We ran transition-state theory on r2SCAN+rVV10 on the reaction C6H18NSi2* → CH2* + C5H16NSi2* at a full inhibitor layer of hexamethyldisilazane (bound by SiMe3(NHSiMe3) → Si2C6H18N* + ½ H2; 2.0 per nm²) on bare W(110) (1.48 nm² cell) (remark: this method missed its lab check on layers' densities and losses; some of the layer's molecules broke further as it was packed; with estimated vibrations) and found that its forward Arrhenius activation energy at 250 °C is 0.12 eV, its decadic logarithm of the prefactor k0 (in s⁻¹) for the forward step at 250 °C is 12.7, its log10 k_fwd (k_fwd in s⁻¹) at 250 °C is 11.6 and its log10 of the gross forward rate per site in s⁻¹ at 250 °C, not corrected for the reverse reaction is 11.6.
When the reaction SiC4H11* → C4H9* + SiH* + H* at a full inhibitor layer of butylsilane (bound by SiH3(nBu) → SiC4H11* + ½ H2; 6.1 per nm²) on bare Cu(111) surface (1.48 nm² supercell) is calculated with transition-state theory on r2SCAN+rVV10 (remark: this method missed its lab check on layers' densities and losses; a higher saddle may lie on the way; a surface atom is also pulled from its site; with estimated vibrations), the forward Arrhenius activation energy at 250 °C is 2.24 eV, the decadic logarithm of the prefactor k0 (in s⁻¹) for the forward step at 250 °C is 12.9, the log10 k_fwd (k_fwd in s⁻¹) at 250 °C is -8.6 and the log10 of the gross forward rate per site in s⁻¹ at 250 °C, not corrected for the reverse reaction is -8.6.